Calculations on MgWO4 (space group Cmmm, no. 65) with r²SCAN+U yield a volumetric mass density of 6.80 g/cm3 and an energy relative to competing phases of 141 meV atom⁻¹. In experiments on MgWO4 (P2/c), the density is 6.89 g/cm³. Calculations on sulvanite-type Cu3TaTe4 with r²SCAN+rVV10 yield a volumetric mass density of 7.13 g/cm3, an energy relative to competing phases of -70 meV atom⁻¹ and a cohesive energy Ec of 4.14 eV per atom. With r2SCAN, we obtain for Pt3AuSb8 (space group R-3, no. 148) a volumetric mass density of 10.32 g/cm3, an energy relative to competing phases of 9 meV atom⁻¹, a cohesive energy Ec of 3.81 eV per atom and a density of states at the Fermi level of 0.30 per eV per atom. Calculations on RbBiSiO5 (space group Pna2_1, no. 33) with r2SCAN yield a volumetric mass density of 5.28 g/cm3, an energy relative to competing phases of -1 meV atom⁻¹ and a cohesive energy Ec of 4.70 eV per atom.